Calculated properties

DFT-HSE06 run on diamond cubic Si, gallium–vacancy pair (Ga_Si–Va_Si), net spin 1 μB at charge 0 and 2 μB at charge -1 (remark: the spin is unsure) finished: (0/1−) charge transition level above the VBM = 0.65 eV, (0/1−) charge transition level below the CBM = 0.49 eV
HISS run on wurtzite GaN, substitutional lithium on the gallium site, net spin 2 μB at charge 0 and 1 μB at charge -1 (remark: this method missed its lab check) finished: (0/1−) charge transition level above the VBM = 0.99 eV, (0/1−) charge transition level below the CBM = 3.06 eV [measured: GaN (P63mc): defect level above the valence band = 0.75 eV (for Li, acceptor)]